DFT results

compound & system & method & remark & solution energy with NH₃ consumed and H₂O released [eV per N] \\
\hline
unsupported 6-cation-layer (010) slab cleaved from ferroelectric o-HfO₂ (Pca21) & polar axis c, 2×1 cell, bare, doped with 2 N for O and 1 O vacancy per 53 Å² cell, dopants in the middle layers & r2SCAN on r2SCAN+rVV10 geometries & not checked against measurements; the doped film is only metastable; includes a rearrangement of a face & 2.800 \\